Computed values

## Pd<sub>3</sub>Al (space group Fm-3m)
r2SCAN meta-GGA results
volume: 14.6 Å³ per atom

## Al<sub>2</sub>B<sub>3</sub>N<sub>5</sub> (space group I-4m2)
revTPSS results
volume: 7.6 Å³ per atom

## MgCrGaO<sub>4</sub> (space group Imma)
r2SCAN meta-GGA results
remark: not the ground state
volume: 10.1 Å³ per atom

## GdCoPbSi<sub>2</sub> (space group Aem2)
GGA-PBEsol results
volume: 18.5 Å³ per atom